Computed values

GdPdSb [P6₃mc]; DFT (PBE); net magnetic moment μ 2.33 μB/atom
FeTcO3 [Cc]; r2SCAN+U+rVV10; net magnetic moment μ 0.00 μB/atom